{"compound": "amorphous 3:2:1 indium-gallium-zinc oxide", "system": "Ga atom (bonded to 4 O; 3.57 Å from the defect) at an O vacancy holding two H (charge +2; as one H on metal and a hydroxyl; the missing O was bonded to 2 In and 2 Ga; nearest metals Ga at 1.7 Å, In at 2.3 Å, In at 2.4 Å, Ga at 2.6 Å and In at 3.5 Å)", "method": "HSE06 on r2SCAN geometries", "remark": "such values missed their lab check; a learned potential made the glass", "quadrupole interaction constant C_Q of the ⁷¹Ga nucleus [MHz]": 18.0}
{"compound": "monoclinic ZrO2(001) hydroxylated to 7.5 bridged OH groups/nm²", "system": "adsorbed product of the step O-Hf(NMe2)3* + H2O → O-Hf(NMe2)2(OH)* + HNMe2 (earlier: Hf(NMe2)4 binds at O-H and loses NMe2 as HNMe2), coverage 0.93 per nm²", "method": "r2SCAN on r2SCAN+rVV10 geometries", "remark": "the product may have lower forms", "adsorbate-induced vacuum level shift relative to the adsorbate-free surface [eV]": -0.31}
{"compound": "unmodified RuO2 (110) surface", "system": "ordered monolayer of the carboxylic acid C7H6O2 (R-COOH → RCOO* + H*, R = phenyl, H* on a surface anion), 3.4 molecules per nm², 2 per cell", "method": "rev-vdW-DF2", "remark": "this kind of calculation missed its lab check; r2SCAN+rVV10's magnetism here may be an artefact; such tilts were far too large; without spin, though the layer may be magnetic", "average chain tilt angle with respect to the surface normal [degrees]": 23}
{"compound": "I atom adsorbed on Ru(0001) at an O precoverage of 9.8 nm⁻²", "system": "1.02 nm² cell", "method": "rev-vdW-DF2", "remark": "this method missed its lab check on clean surfaces", "chemisorption or physisorption energy (negative if bound) [eV]": -2.94, "change in adsorption energy relative to the clean surface (positive = weaker binding) [eV]": 0.76}
{"compound": "ferroelectric orthorhombic hafnia", "system": "(Ta_Hf + La_Hf) complex, charge -1, spin 1/2, about C1 symmetry, nucleus: Hf with 7 O at 2.04 to 2.24 Å, 3.51 Å from the atom with the most spin", "method": "PBEsol on HSE06 geometries", "remark": "the electron may be partly the host's own", "local spin population from Voronoi analysis [electrons]": 0.005}
{"compound": "reaction Ni(tmeda)Cl2* → Ni(tmeda)Cl* + Cl* on Ni/Si-terminated NiSi(111) precovered with 2.6 N(CH3)2 per nm²", "system": "1.54 nm² cell, tmeda: tetramethylethylenediamine", "method": "RPBE//rev-vdW-DF2", "remark": "the barrier may be too high, as the path starts above the reactants' lowest state; any barrier to entering the layer is left out; may be bound too weakly, as this method favours another spin", "E_a,app (from the gas-phase reactant) [eV]": 2.64}
{"compound": "β-Ga2O3", "space_group": "C2/m", "system": "Ca on Ga's site next to a vacancy of Ga, on the Ga site with 4 O neighbours at a mean 1.84 Å and the Ga site with 6 O neighbours at a mean 2.00 Å, net spin 2 μB at charge 0 and 1 μB at charge -1", "method": "r2SCAN", "remark": "the same atoms are lower as another defect; the spin is unsure; such values missed their lab check", "Franck–Condon shift d_FC in charge state 0, from the geometry of charge state -1 [eV]": 0.73, "Huang–Rhys factor for lattice relaxation after the charge-state change -1 → 0, evaluated in charge state 0": 19, "accepting-mode phonon energy ħΩ for charge state 0, along the 0/-1 configuration coordinate [meV]": 28, "Franck–Condon shift d_FC in charge state -1, from the geometry of charge state 0 [eV]": 1.04, "Huang–Rhys factor for lattice relaxation after the charge-state change 0 → -1, evaluated in charge state -1": 26, "accepting-mode phonon energy ħΩ for charge state -1, along the 0/-1 configuration coordinate [meV]": 33}
{"compound": "individual iron adatom on the surface of monolayer 1T-HfS2", "method": "HSE06//r2SCAN+rVV10", "remark": "the same calculation in r2SCAN+rVV10 missed its lab check on barriers; the program warned about an electronic state; may depend on the cell and k-mesh; assumes that the spin changes freely along the path", "lowest hopping diffusion barrier [eV]": 0.779}
{"compound": "hydroxylated rutile SnO2(110), with 4.7 terminal OH and 4.7 bridging OH per nm²", "system": "reaction O-SnI3* + H2O → O-SnI2(OH)* + HI (co-reactant's ligand exchange; following O-H* + SnI4 → O-SnI3* + HI; the grafted Sn is bonded to one O and one OH of the surface), 1.29 nm² cell", "method": "transition-state theory on rev-vdW-DF2//r2SCAN+rVV10", "remark": "r2SCAN+rVV10 missed its lab check on barriers; sensitive to the slab's thickness; the products lie above the transition state; the saddle may be that of another motion", "log10(r/s⁻¹) per free site from the gas at 1 Torr and 100 °C": -3.5, "log10(r/s⁻¹) per free site from the gas at 1 Torr and 200 °C": -2.0, "log10(r/s⁻¹) per free site from the gas at 1 Torr and 300 °C": -1.1, "log10(r/s⁻¹) per free site from the gas at 1 Torr and 400 °C": -0.4, "log10 k for the surface reaction of the adsorbed reactant (k in s⁻¹, 100 °C)": -0.2, "log10 k for the surface reaction of the adsorbed reactant (k in s⁻¹, 200 °C)": 2.8}
{"compound": "magnesium-doped GaAlAs2 (P-4m2) with [Mg_Al] = 1.4×10²¹ cm⁻³ (12.5% of that sublattice)", "system": "ordered alloy, periodic array of neutral dopants, at the undoped r2SCAN lattice, no spin-orbit coupling", "method": "LAK on r2SCAN geometries", "remark": "the same calculation in HSE06 missed its lab check", "m*_opt along c (rigid-band model of the undoped host at the same hole density) [mₑ]": 0.527, "optical effective mass in the plane normal to c of the pure host with the Fermi level rigidly shifted to give the same hole density [mₑ]": 0.525}
{"compound": "TiSi2", "space_group": "Cmcm", "system": "C49 structure, axes a < c < b, in shear on (010) along [001], other stresses relaxed", "method": "r2SCAN", "Ti-Si bond length (most elongated bond of this type) under a shear strain of 0% [angstrom]": 2.664, "Ti-Si bond length (most elongated bond of this type) under a shear strain of 1.4% [angstrom]": 2.682, "Ti-Si bond length (most elongated bond of this type) under a shear strain of 3.5% [angstrom]": 2.711, "Ti-Si bond length (most elongated bond of this type) under a shear strain of 7% [angstrom]": 2.766, "Ti-Si bond length (most elongated bond of this type) under a shear strain of 10.5% [angstrom]": 2.830, "Ti-Si bond length (most elongated bond of this type) under a shear strain of 14% [angstrom]": 2.914}
{"compound": "clean (2 × 1) Ge(001) surface", "system": "band of the Ge-B stretch of BH2 bonded to two Ge (mixed with the skeletal bend at GeH bonded to B and two Ge; the higher in wavenumber of 2 such; one mode per cell) at the reacting site after the step BH3(g) → BH2* + H* (at the two atoms of one dimer (bare Ge and bare Ge)), 2.6 nm² cell", "method": "rev-vdW-DF2", "remark": "other bonds also changed, which the equation doesn't show; the product may have lower forms", "d_avg of the bonds involved in the stretching mode [angstrom]": 2.014}